DFT results

ωB97M-V/C-PCM//B3LYP-D4 gives the aqueous-phase oxidation of In(OH)₂(H₂O)-PH₂ (a model cluster for InP) with H₂O₂ at the In-P bond (no extra waters treated explicitly, 1 molar etchant, oxidation in multiple steps) (remark: this method missed its lab check; B3LYP-D4 and ωB97M-V disagree, so the saddle may be misplaced; probably too high, as this functional overestimates saddles with a long O-O bond; the metal has fewer neighbors than in many solids, so may react far more easily than its film; the metal may hold too few waters; ωB97M-V's barriers on metals are below measured ones) an overall free-energy barrier ΔG‡ (25 °C, largest climb from the reactants or any earlier minimum) of 121.7 kJ mol⁻¹ and a log10 of the per-bond transition state theory rate in s⁻¹ at 25 °C in 1 M etchant of -8.5.
r2SCAN-D4/SMD//B3LYP-D4 predicts that the aqueous cleavage of the Ge-O bond of Ge(OH)3-OGe(OH)3 (a cluster model of GeO2) by acid hydrolysis with H3O⁺ (2 further explicit waters, etchant at 1 mol/L, associative path) (remark: this method missed its lab check; probably too high, as the hydronium must stay beside the bond) has an overall free-energy barrier ΔG‡ (25 °C, largest climb from the reactants or any earlier minimum) of 38.5 kJ mol⁻¹ and a log10 of the per-bond transition state theory rate in s⁻¹ at 25 °C in 1 M etchant of 6.0.
PBE0-D3(BJ)/SMD//B3LYP-D4 predicts that the aqueous cleavage of the Mo-N bond of MoO2(OH)-NHMoO2OH (a cluster model of the oxidised surface of a nitride of Mo) by HF2⁻ (3 further explicit waters, etchant at 1 mol/L, a path on which the metal first binds the new group) (remark: this method missed its lab check; another path, with a much lower barrier, may be taken instead; the metal has fewer neighbors than in many solids, so may react far more easily than its film; the metal may hold too few waters; ωB97M-V's barriers on metals are below measured ones; forms with a further bridge, which can be much lower, were left out) has an overall free-energy barrier ΔG‡ (25 °C, largest climb from the reactants or any earlier minimum) of 25.7 kJ mol⁻¹ and a log10 of the per-bond transition state theory rate in s⁻¹ at 25 °C in 1 M etchant of 8.3.
r2SCAN-D4/SMD//B3LYP-D4 predicts that the aqueous scission of the indium–oxygen bond in InCl₂(H₂O)-OIn(OH)₂(H₂O) (a molecular model for In₂O₃) by HF in the presence of H₃O⁺ (3 more waters included explicitly, 1 mol dm⁻³ etchant with its components already associated, metal first takes up the new ligand) (remark: this method missed its lab check; the metal has fewer neighbors than in many solids, so may react far more easily than its film; the metal may hold too few waters; ωB97M-V's barriers on metals are below measured ones; forms with a further bridge, which can be much lower, were left out) has an overall free-energy barrier ΔG‡ (25 °C, largest climb from the reactants or any earlier minimum) of 40.4 kJ mol⁻¹ and a log10(k_Eyring/s⁻¹) per bond at 25 °C with 1 mol/L pre-associated etchant of 5.7.
LC-ωPBE-D3(BJ)/SMD//B3LYP-D4 gives the aqueous-phase oxidation of Cd(OH)(H₂O)₂-TeH (a model cluster for CdTe) with H₂O₂ at the Cd-Te bond (1 M etchant, 3 extra explicit solvent waters, competing path to the lowest found, oxidation in multiple steps) (remark: this method missed its lab check; the metal has fewer neighbors than in many solids, so may react far more easily than its film; the metal may hold too few waters; ωB97M-V's barriers on metals are below measured ones) an overall free-energy barrier ΔG‡ (25 °C, largest climb from the reactants or any earlier minimum) of 129.2 kJ mol⁻¹.
ωB97M-V/SMD//B3LYP-D4 predicts that the aqueous cleavage of the Si-O bond of Si(OH)2F-OSi(OH)3 (a cluster model of SiO2) by HF (6 further explicit waters, etchant at 1 mol/L, associative path) (remark: this method missed its lab check) has an overall free-energy barrier ΔG‡ (25 °C, largest climb from the reactants or any earlier minimum) of 30.9 kJ mol⁻¹, a log10 of the per-bond transition state theory rate in s⁻¹ at 25 °C in 1 M etchant of 7.4 and a base-10 logarithm of the second-order rate constant per bond in L/(mol·s) from the Eyring equation at 25 °C and infinite dilution of 7.4.
PBE0-D3(BJ)/SMD//B3LYP-D4 gives the Si–O cleavage reaction SiF₃–OGa(OH)₂(H₂O) + F⁻ in water (gallium silicate cluster model) (3 extra explicit H2O, [etchant] = 1 M, associative alternative to the lowest pathway found) (remark: this method missed its lab check; the metal has fewer neighbors than in many solids, so may react far more easily than its film; the metal may hold too few waters; forms with a further bridge, which can be much lower, were left out) an overall free-energy barrier ΔG‡ (25 °C, largest climb from the reactants or any earlier minimum) of 37.7 kJ mol⁻¹.
PBE0-D3(BJ)/SMD//B3LYP-D4 gives the breaking of the Sn-O bond in a cluster model of SnO₂, Sn(OH)₃-OSn(OH)₃, on reaction with HF in the aqueous phase (+6 explicit H₂O, c(etchant) = 1 mol/L, metal first coordinates the entering group, alternative to the most favorable path found) (remark: this method missed its lab check; the metal has fewer neighbors than in many solids, so may react far more easily than its film; the metal may hold too few waters; ωB97M-V's barriers on metals are below measured ones; forms with a further bridge, which can be much lower, were left out) an overall free-energy barrier ΔG‡ (25 °C, largest climb from the reactants or any earlier minimum) of 55.5 kJ mol⁻¹.
r2SCAN-D4/SMD//B3LYP-D4 gives the aqueous cleavage of the Ge-Ge bond of GeH-Ge at a corner of a ten-atom cage cut from germanium and capped with H, as on a (111) face (a cluster model of germanium) by F⁻ (3 additional explicit water molecules, 1 M etchant, direct pathway without an adduct, not the lowest path found) (remark: this method missed its lab check; rough, as a constrained structure stands in for a saddle; ωB97M-V's barriers for Ge and SiGe are far above those from measured etch rates) an overall free-energy barrier ΔG‡ (25 °C, largest climb from the reactants or any earlier minimum) of 152.4 kJ mol⁻¹.
PBE0-D3(BJ)/SMD//B3LYP-D4 predicts that the aqueous cleavage of the Ge-F bond of [GeF4-F]⁻ by water (helped by HF) (3 further explicit waters, etchant at 1 mol/L, associative path) (remark: this method missed its lab check) has an effective activation Gibbs energy at 25 °C (maximum rise above the lowest preceding minimum, reactants and off-path minima included) of 67.0 kJ mol⁻¹ and a log10 of the per-bond transition state theory rate in s⁻¹ at 25 °C in 1 M etchant of 1.1.
ωB97M-V/SMD//B3LYP-D4 predicts that H₂PO₄⁻-induced splitting of In(OH)₂(H₂O)-OIn(OH)₂(H₂O) (In₂O₃ model cluster) at its In–O bond under aqueous conditions (+3 explicit H₂O, c(etchant) = 1 mol/L, metal first coordinates the entering group, alternative to the most favorable path found) (remark: this method missed its lab check; the metal has fewer neighbors than in many solids, so may react far more easily than its film; the metal may hold too few waters; ωB97M-V's barriers on metals are below measured ones; forms with a further bridge, which can be much lower, were left out) has an overall free-energy barrier ΔG‡ (25 °C, largest climb from the reactants or any earlier minimum) of 51.7 kJ mol⁻¹.
ωB97M-V/SMD//B3LYP-D4 predicts that water-induced In–O bond scission in aqueous In(OH)F(H₂O)-OIn(OH)₂(H₂O) (a molecular model of In₂O₃) (hydrolysis pathway, in pure water, 3 extra water molecules treated explicitly) (remark: this method missed its lab check; the metal has fewer neighbors than in many solids, so may react far more easily than its film; the metal may hold too few waters; ωB97M-V's barriers on metals are below measured ones; forms with a further bridge, which can be much lower, were left out) has an overall free-energy barrier ΔG‡ (25 °C, largest climb from the reactants or any earlier minimum) of 37.8 kJ mol⁻¹ and a log₁₀(k_TST/s⁻¹) per bond (pure H₂O, 25 °C) of 6.2.